Calculated properties

At the HSE06-D3(BJ)//r2SCAN+rVV10 level, the etch step (*O)3SiF + HCl(g) + H2O(g) → (*O)2SiClF + *OH + H2O(g) (HCl breaking the Si-O back bond, with H2O as the proton's relay) on OH-terminated SiO2(101) (α-cristobalite, single silanols, 4.9 OH nm⁻²) (simulation box with 1.63 nm² in-plane area) (remark: not checked against measurements) shows a total binding energy of the two coadsorbed reactants relative to the free molecules and surface (negative if bound) of -0.86 eV, a reaction energy ΔEr (free reactants → free products) of 0.82 eV, a ΔEr for the most favorable site identified (isolated reactants → isolated products) of 0.12 eV and a reaction energy from separated reactants to adsorbed products of 0.27 eV.